DFT results

We ran r²SCAN on Ti3ZnN [Cmcm] and found that its London magnetic penetration depth of the defect-free crystal (r2SCAN plus any SOC correction) is 71 nm, its clean-limit coherence length (r2SCAN, with any SOC correction) is 834 nm, its λ⟨ω²⟩ (r2SCAN, with any SOC correction) is 369 meV² and its electron-phonon-coupling-weighted log-average phonon energy is 25.1 meV.
We ran r²SCAN on ZrTi2Ga4 [I4/mmm] and found that its London magnetic penetration depth of the defect-free crystal (r2SCAN plus any SOC correction) is 60 nm, its clean-limit coherence length (r2SCAN, with any SOC correction) is 677 nm, its λ⟨ω²⟩ (r2SCAN, with any SOC correction) is 180 meV² and its electron-phonon-coupling-weighted log-average phonon energy is 15.9 meV.
When fluorite-type CoSi2 [Fm-3m] is calculated with r²SCAN, the London magnetic penetration depth of the defect-free crystal (r2SCAN plus any SOC correction) is 36 nm, the clean-limit coherence length (r2SCAN, with any SOC correction) is 1999 nm, the λ⟨ω²⟩ (r2SCAN, with any SOC correction) is 438 meV² and the ω_log (r2SCAN, with any SOC correction) is 27.4 meV.
When CaY3In4 [R-3m] is calculated with r²SCAN, the London magnetic penetration depth of the defect-free crystal (r2SCAN plus any SOC correction) is 65 nm, the clean-limit coherence length (r2SCAN, with any SOC correction) is 3137 nm, the λ⟨ω²⟩ (r2SCAN, with any SOC correction) is 60 meV² and the ω_log (r2SCAN, with any SOC correction) is 9.6 meV.
We ran r²SCAN on Ti2Mo2C3 [C2/m] and found that its London magnetic penetration depth of the defect-free crystal (r2SCAN plus any SOC correction) is 57 nm, its coherence length ξ of the defect-free superconductor is 2574 nm, its λ⟨ω²⟩ (r2SCAN, with any SOC correction) is 715 meV² and its ω_log (r2SCAN, with any SOC correction) is 32.3 meV.
We ran r²SCAN on TiGaGe [Cmcm] and found that its London magnetic penetration depth of the defect-free crystal (r2SCAN plus any SOC correction) is 51 nm, its clean-limit coherence length (r2SCAN, with any SOC correction) is 1131 nm, its electron–phonon coupling constant times mean square phonon energy is 210 meV² and its ω_log (r2SCAN, with any SOC correction) is 19.2 meV.
When Mg2TiN2 [P-3m1] is calculated with r²SCAN, the London magnetic penetration depth of the defect-free crystal (r2SCAN plus any SOC correction) is 55 nm, the clean-limit coherence length (r2SCAN, with any SOC correction) is 1676 nm, the λ⟨ω²⟩ (r2SCAN, with any SOC correction) is 805 meV² and the ω_log (r2SCAN, with any SOC correction) is 38.4 meV.
When Zr4AlGe [I422] is calculated with r²SCAN, the London magnetic penetration depth of the defect-free crystal (r2SCAN plus any SOC correction) is 72 nm, the clean-limit coherence length (r2SCAN, with any SOC correction) is 1240 nm, the λ⟨ω²⟩ (r2SCAN, with any SOC correction) is 151 meV², the ω_log (r2SCAN, with any SOC correction) is 17.4 meV and the depairing current density J_d of the defect-free crystal is 1.59 MA/cm².
We ran r²SCAN on MgPdIn4 [I4/mcm] and found that its London magnetic penetration depth of the defect-free crystal (r2SCAN plus any SOC correction) is 45 nm, its coherence length ξ of the defect-free superconductor is 863 nm, its λ⟨ω²⟩ (r2SCAN, with any SOC correction) is 74 meV² and its ω_log (r2SCAN, with any SOC correction) is 9.1 meV.
We ran r²SCAN on Li13Ag3 [Amm2] and found that its London magnetic penetration depth of the defect-free crystal (r2SCAN plus any SOC correction) is 44 nm, its clean-limit coherence length (r2SCAN, with any SOC correction) is 1971 nm, its λ⟨ω²⟩ (r2SCAN, with any SOC correction) is 239 meV² and its electron-phonon-coupling-weighted log-average phonon energy is 14.8 meV.
When Nb3Mo2Ru [Cmmm] is calculated with r²SCAN, the London magnetic penetration depth of the defect-free crystal (r2SCAN plus any SOC correction) is 44 nm, the clean-limit coherence length (r2SCAN, with any SOC correction) is 2320 nm, the λ⟨ω²⟩ (r2SCAN, with any SOC correction) is 201 meV² and the ω_log (r2SCAN, with any SOC correction) is 21.3 meV.
We ran r²SCAN on tetragonal molybdenum monoboride and found that its London magnetic penetration depth of the defect-free crystal (r2SCAN plus any SOC correction) is 42 nm, its clean-limit coherence length (r2SCAN, with any SOC correction) is 951 nm, its λ⟨ω²⟩ (r2SCAN, with any SOC correction) is 666 meV² and its ω_log (r2SCAN, with any SOC correction) is 32.0 meV.
We ran r²SCAN on Al4Se3S2 [C2/m] and found that its London magnetic penetration depth of the defect-free crystal (r2SCAN plus any SOC correction) is 59 nm, its clean-limit coherence length (r2SCAN, with any SOC correction) is 3301 nm, its λ⟨ω²⟩ (r2SCAN, with any SOC correction) is 194 meV² and its ω_log (r2SCAN, with any SOC correction) is 17.9 meV.
When molybdenum is calculated with r²SCAN, the London magnetic penetration depth of the defect-free crystal (r2SCAN plus any SOC correction) is 27 nm, the clean-limit coherence length (r2SCAN, with any SOC correction) is 1273 nm, the electron–phonon coupling constant times mean square phonon energy is 245 meV² and the ω_log (r2SCAN, with any SOC correction) is 22.8 meV.
We ran r²SCAN on Nb4BeC2 [Cmcm] and found that its London magnetic penetration depth of the defect-free crystal (r2SCAN plus any SOC correction) is 76 nm, its clean-limit coherence length (r2SCAN, with any SOC correction) is 2195 nm, its λ⟨ω²⟩ (r2SCAN, with any SOC correction) is 534 meV² and its ω_log (r2SCAN, with any SOC correction) is 26.8 meV.
When La5Zn2O2 [Ima2] is calculated with r²SCAN, the London magnetic penetration depth of the defect-free crystal (r2SCAN plus any SOC correction) is 134 nm, the clean-limit coherence length (r2SCAN, with any SOC correction) is 315 nm, the λ⟨ω²⟩ (r2SCAN, with any SOC correction) is 86 meV² and the electron-phonon-coupling-weighted log-average phonon energy is 8.2 meV.
When Mg5Ga2 [Ibam] is calculated with r²SCAN, the London magnetic penetration depth of the defect-free crystal (r2SCAN plus any SOC correction) is 45 nm, the clean-limit coherence length (r2SCAN, with any SOC correction) is 2998 nm, the λ⟨ω²⟩ (r2SCAN, with any SOC correction) is 146 meV² and the ω_log (r2SCAN, with any SOC correction) is 15.2 meV.
We ran r²SCAN on Sc4AsSe3 [I4/mmm] and found that its London magnetic penetration depth of the defect-free crystal (r2SCAN plus any SOC correction) is 50 nm, its coherence length ξ of the defect-free superconductor is 2865 nm, its λ⟨ω²⟩ (r2SCAN, with any SOC correction) is 149 meV² and its ω_log (r2SCAN, with any SOC correction) is 18.0 meV.
We ran r²SCAN on Zr2NbC2 [C2/m] and found that its London magnetic penetration depth of the defect-free crystal (r2SCAN plus any SOC correction) is 71 nm, its clean-limit coherence length (r2SCAN, with any SOC correction) is 554 nm, its λ⟨ω²⟩ (r2SCAN, with any SOC correction) is 593 meV², its ω_log (r2SCAN, with any SOC correction) is 26.2 meV and its thermodynamic critical field μ₀H_c(T = 0 K) is 7 mT.
We ran r²SCAN on Sr2Ag5Al5 [Pmmm] and found that its London magnetic penetration depth of the defect-free crystal (r2SCAN plus any SOC correction) is 49 nm, its clean-limit coherence length (r2SCAN, with any SOC correction) is 2369 nm, its λ⟨ω²⟩ (r2SCAN, with any SOC correction) is 153 meV² and its ω_log (r2SCAN, with any SOC correction) is 15.8 meV.
We ran r²SCAN on Sc3CuGa2 [P-3m1] and found that its London magnetic penetration depth of the defect-free crystal (r2SCAN plus any SOC correction) is 86 nm, its clean-limit coherence length (r2SCAN, with any SOC correction) is 3025 nm, its λ⟨ω²⟩ (r2SCAN, with any SOC correction) is 92 meV² and its ω_log (r2SCAN, with any SOC correction) is 9.8 meV.
When Nb2Si [I4/mcm] is calculated with r²SCAN, the London magnetic penetration depth of the defect-free crystal (r2SCAN plus any SOC correction) is 71 nm, the clean-limit coherence length (r2SCAN, with any SOC correction) is 1041 nm, the λ⟨ω²⟩ (r2SCAN, with any SOC correction) is 189 meV² and the electron-phonon-coupling-weighted log-average phonon energy is 18.1 meV.
When SrPd5 [P6/mmm] is calculated with r²SCAN, the London magnetic penetration depth of the defect-free crystal (r2SCAN plus any SOC correction) is 50 nm, the clean-limit coherence length (r2SCAN, with any SOC correction) is 3804 nm, the electron–phonon coupling constant times mean square phonon energy is 62.6 meV² and the ω_log (r2SCAN, with any SOC correction) is 10.5 meV.
When EuGe2-type barium disilicide is calculated with r²SCAN, the London magnetic penetration depth of the defect-free crystal (r2SCAN plus any SOC correction) is 66 nm, the clean-limit coherence length (r2SCAN, with any SOC correction) is 6229 nm, the λ⟨ω²⟩ (r2SCAN, with any SOC correction) is 253 meV², the ω_log (r2SCAN, with any SOC correction) is 21.3 meV and the thermodynamic critical field μ₀H_c(T = 0 K) is 1 mT.
When Sc2TiN3 [Immm] is calculated with r²SCAN, the London magnetic penetration depth of the defect-free crystal (r2SCAN plus any SOC correction) is 47 nm, the clean-limit coherence length (r2SCAN, with any SOC correction) is 933 nm, the λ⟨ω²⟩ (r2SCAN, with any SOC correction) is 889 meV² and the ω_log (r2SCAN, with any SOC correction) is 40.2 meV.
We ran r²SCAN on Sc4GaS2 [Cmcm] and found that its London magnetic penetration depth of the defect-free crystal (r2SCAN plus any SOC correction) is 97 nm, its clean-limit coherence length (r2SCAN, with any SOC correction) is 385 nm, its λ⟨ω²⟩ (r2SCAN, with any SOC correction) is 199 meV², its ω_log (r2SCAN, with any SOC correction) is 15.0 meV and its thermodynamic critical field μ₀H_c(T = 0 K) is 7 mT.
We ran r²SCAN on LaPd2Al3 [P6/mmm] and found that its London magnetic penetration depth of the defect-free crystal (r2SCAN plus any SOC correction) is 42 nm, its clean-limit coherence length (r2SCAN, with any SOC correction) is 1302 nm, its λ⟨ω²⟩ (r2SCAN, with any SOC correction) is 169 meV², its ω_log (r2SCAN, with any SOC correction) is 15.8 meV and its thermodynamic critical field μ₀H_c(T = 0 K) is 5 mT.
When ScNiGe [Pnma] is calculated with r²SCAN, the London magnetic penetration depth of the defect-free crystal (r2SCAN plus any SOC correction) is 65 nm, the coherence length ξ of the defect-free superconductor is 2703 nm, the λ⟨ω²⟩ (r2SCAN, with any SOC correction) is 143 meV² and the ω_log (r2SCAN, with any SOC correction) is 17.1 meV.
We ran r²SCAN on Ba2CuZn [P63/mmc] and found that its London magnetic penetration depth of the defect-free crystal (r2SCAN plus any SOC correction) is 69 nm, its clean-limit coherence length (r2SCAN, with any SOC correction) is 1037 nm, its λ⟨ω²⟩ (r2SCAN, with any SOC correction) is 38 meV² and its ω_log (r2SCAN, with any SOC correction) is 6.4 meV.
When TbPdCu4 [F-43m] is calculated with r²SCAN, the London magnetic penetration depth of the defect-free crystal (r2SCAN plus any SOC correction) is 49 nm, the clean-limit coherence length (r2SCAN, with any SOC correction) is 2975 nm, the electron–phonon coupling constant times mean square phonon energy is 102.7 meV² and the ω_log (r2SCAN, with any SOC correction) is 14.0 meV.
When InZr4N3 [P63/mmc] is calculated with r²SCAN, the London magnetic penetration depth of the defect-free crystal (r2SCAN plus any SOC correction) is 93 nm, the clean-limit coherence length (r2SCAN, with any SOC correction) is 1928 nm, the λ⟨ω²⟩ (r2SCAN, with any SOC correction) is 513 meV² and the ω_log (r2SCAN, with any SOC correction) is 27.6 meV.
We ran r²SCAN on LaRh3P [I4mm] and found that its London magnetic penetration depth of the defect-free crystal (r2SCAN plus any SOC correction) is 70 nm, its clean-limit coherence length (r2SCAN, with any SOC correction) is 2060 nm, its λ⟨ω²⟩ (r2SCAN, with any SOC correction) is 132 meV² and its electron-phonon-coupling-weighted log-average phonon energy is 13.6 meV.